In5LiS4Se4 (#111), +2% uniaxial strain along [110], other dimensions held by GW (G0W0@HSE06) -> calculated E_gap 2.4 eV
Ge6Si5C3 (Cm), at 6 GPa by r2SCAN meta-GGA -> calculated E_gap 0.0 eV
GaIn3Se3S (#8), -2% biaxial strain in the (100) plane by r2SCAN meta-GGA -> calculated E_gap 1.5 eV
Y8C2BiPb3 (#38) by r²SCAN+rVV10 -> calculated E_gap 0.0 eV